DFT results

[HSE06-D3(BJ)//r2SCAN+rVV10] clean Si(001)-(2×1) under +3.0% biaxial strain, reaction S (adatom) + Si (top layer) → S (top layer) + Si (adatom) (incorporation of an adatom), 2.51 nm² supercell (remark: not checked against measurements; a bare dimer is flat rather than buckled in some state; on this stretched face a flat dimer may be lower): incorporation energy, with negative values meaning that incorporation is favored = 0.96 eV